At the PET-OMat-S (machine-learned potential) level, a (10-11)-oriented hexagonal ThCd2 surface [P6/mmm, hexagonal] (8.0 Å slab) shows a surface energy of 0.82 J/m^2.

At the LDA level, a neutral missing Se atom (V_Se) (site 5 of 8) in monoclinic Pb4Cd3SnSe8 [Pm, monoclinic] (32-atom supercell, elemental reference states) (remark: doubtful: it includes the strain energy of another functional's geometry) shows an energy of formation of 1.96 eV.